DFT results

Cu3Pt2 (P4/mmm), Fe dopant on a Cu site (site 2 of 4), 16.7% Fe by SCAN => density of states within about 0.4 eV of the Fermi energy 0.525 states/eV per atom, spin polarization near E_F -15.84 %, total spin magnetic moment of the cell 3.968 Bohr magnetons, maximum local spin moment 3.326 Bohr magnetons
ilmenite-type MgO3Ti, (10-11) slab, 12.5 Å film by GGA-PBEsol => ionization potential 6.24 eV
double perovskite Ba2IrLuO6, Pt dopant on an Ir site, 1 in 4 by GGA-PBEsol => substitutional energy 0.66 eV
LaY14Zr (P4/mmm) by mTASK => density of states within about 0.4 eV of the Fermi energy 1.400 states/eV per atom
AlB2-type B2Mg (P6/mmm), Co dopant on a Mg site, 1 in 8 by GGA-PBEsol => density of states within about 0.4 eV of the Fermi energy 0.236 states/eV per atom
MnAl12 (Im-3), Ga substituting for Al, 1 in 24 by r2SCAN+SOC => density of states within about 0.4 eV of the Fermi energy 0.285 states/eV per atom
ZrSn2PtSe8 (C2), sheet, 1 layer by HSE06 hybrid DFT (remark: doubtful) => electron effective mass m* 0.51 m_e
La2ScZrAs4 (P2/m), neutral La vacancy (site 1 of 2), 32-atom cell, from the pure elements by GGA-PBEsol => formation enthalpy 4.60 eV
Na3NbSe4 (I-43m) by r2SCAN meta-GGA => volume per atom 25.9 Å^3/atom
cubic double perovskite Ba2BiLuO6 by r2SCAN meta-GGA => a-axis lattice constant 8.532 Å
VGeO4 (I41md) by DFT-LDA (remark: doubtful: it includes the strain energy of another functional's geometry) => formation energy -2.37 eV/atom
KCuTe (P63/mmc), (11-20) surface, 8.8 Å film by DFT-LDA => electron affinity 2.52 eV
FeNi5 (P4/mmm) by PET-OMat-S (machine-learned potential) => formation energy -0.02 eV/atom
CoIrSc2 (Fm-3m), (110) slab, 11.1 Å film by HISS => density of states within about 0.2 eV of the Fermi energy 0.349 states/eV per atom, spin polarization near E_F 21.66 %, maximum local spin moment 1.834 Bohr magnetons
L12 CrPt3, Ag dopant on a Cr site, 1 in 8 by r2SCAN meta-GGA => a-axis lattice constant 3.904 Å, average distance from the dopant site to its 12 nearest neighbors 2.809 Å, per-atom volume change ΔV/V_0 0.746 %
AcBi2Li3 (P-3m1) by PET-MAD-S 1.6 (machine-learned potential) => lowest Γ-point phonon frequency excluding acoustic modes (imaginary reported as negative) 59.19 cm-1
Ga5Rh3 (P-1), Hg dopant on a Ga site (site 2 of 5), 1 in 20 by GGA-PBEsol => density of states within about 0.4 eV of the Fermi energy 0.292 states/eV per atom
KLi2NiO2 (I4/mmm) by GGA-PBEsol => magnetic moment per atom 0.17 μB/atom
BiGaHRb (P3m1), Sn dopant on a Bi site, 1 in 9 by HSE06 hybrid DFT (remark: doubtful: it includes the strain energy of another functional's geometry) => substitutional energy 1.11 eV
AlCCr2 MAX phase, Pd dopant on a Cr site, 1 in 16 by SevenNet-l3i5 (machine-learned potential) => substitutional energy 0.91 eV
Co3Fe3Ni4 (P3m1), Ru dopant on a Fe site (site 3 of 3), 16.7% Ru by DFT-LDA => density of states within about 0.4 eV of the Fermi energy 1.380 states/eV per atom, spin polarization near E_F -20.15 %, total spin magnetic moment of the cell 24.55 Bohr magnetons, maximum local spin moment 2.180 Bohr magnetons
B3Ir (P6_3/mmc) by r2SCAN+SOC => density of states within about 0.2 eV of the Fermi energy 0.363 states/eV per atom
Al8Au2CaCu2 (C2/m) by GGA-PBEsol (remark: doubtful: the cell and its end members may not have kept one structure) => excess enthalpy over a mechanical mixture of I4/mmm CaCu4Al8 and I4/mmm CaAu4Al8 -18.61 meV/atom
Ba5Bi5Ga2 (C2/m), (110) slab, 4.5 Å film by DFT-LDA => density of states within about 0.2 eV of the Fermi energy 0.419 states/eV per atom